formula & system & functional & remark & passivation reaction energy (negative if exothermic) exchanging atoms with H2 molecules (Fermi level at mid-gap of 3C-SiC) [eV] \\
\hline
Si dangling bond (backed by two C and one O) with added H near the interface of SiO2 on 3C-SiC(001) & 0.7 Å into the 3C-SiC from interface 1 & HSE06 & one site in one model; a lower structure may be missing; this method missed its lab check & -1.17 \\